Calculated properties

r2SCAN predicts that cubic Ga8As7N (F-43m) has an incompressibility of 77 GPa.
r2SCAN gives the (0001) surface of Li6TeO6 (R-3) an E_vac − E_VBM of 5.76 eV.
r2SCAN gives GdTl (P4/mmm) a maximum on-site magnetic moment of 7.45 μ_B, a saturation magnetization of 0.00 T, an abs((N_↑ − N_↓)/(N_↑ + N_↓)) at EF of 0.00 % and an energy gain of the FM state over the most stable alternative spin configuration of -36 meV per magnetic atom.
r2SCAN predicts that Pt3Sn (Pmmn) (no spin) has a calculated band-gap energy of 0.00 eV.